Simulation summary

When a two-dimensional (2D) nanosheet of trigonal CaH₂O₂ in P-3m1, trigonal (1 layer) is calculated with PBE+D3(BJ), the direction-averaged hole mass mh (harmonic mean) is 1.312 mₑ.
When orthorhombic Hg₂Y₂Cs₂Se₅S in Amm2, orthorhombic is calculated with r2SCAN, the direction-averaged hole mass mh (harmonic mean) is 0.546 mₑ and the ΔH_mix relative to CsYHgSe₃ (Cmcm) and CsYHgS₃ (Cmcm) is 0.051 meV/atom.
When rhombohedral Ga₃InCd₂O₈ in R-3m, rhombohedral is calculated with PBEsol (remark: doubtful), the direction-averaged hole mass mh (harmonic mean) is 2.551 mₑ.
When monoclinic In₂K₉Cs₃As₆ in Pm, monoclinic is calculated with PBE (remark: doubtful: the gap is so narrow that the bands may be inverted), the direction-averaged hole mass mh (harmonic mean) is 2.286 mₑ.
When monoclinic HgCd₂Mg₂Te₅ in C2, monoclinic is calculated with vdW-DF-cx, the direction-averaged hole mass mh (harmonic mean) is 0.242 mₑ.
We ran PBE on a two-dimensional (2D) nanosheet of monoclinic Mo₂S₂SeTe in Pm, monoclinic (2 layers) and found that its direction-averaged hole mass mh (harmonic mean) is 1.995 mₑ.
When monoclinic AlGaIn₄N₆ in Cm, monoclinic is calculated with mBJ, the direction-averaged hole mass mh (harmonic mean) is 0.505 mₑ.
We ran revPBE+D3(BJ) on tetragonal LiCsBrCl in P4/nmm, tetragonal (remark: doubtful) and found that its direction-averaged hole mass mh (harmonic mean) is 0.879 mₑ.